Within r2SCAN, a Ga atom (bonded to 4 O; 3.58 Å from the defect) at interstitial H (charge -1; as H on metal; nearest metals In at 1.8 Å, Zn at 1.9 Å, Zn at 2.1 Å, Zn at 2.3 Å and In at 3.2 Å) in amorphous InGaZnO4 (cooled at 3 K/ps) (remark: not checked against measurements; a learned potential made the glass; usually not the lowest form at this charge; includes a lasting rearrangement of the glass; without the cell's charged background, about 0.2 eV higher per unit of positive charge; with the core hole its sign may differ) is found to have an initial-state Ga 1s binding-energy shift (relative to its element's mean in the defect-free film) of 0.14 eV and an initial-state Ga 1s binding-energy shift (relative to the same atom without the defect) of 0.12 eV.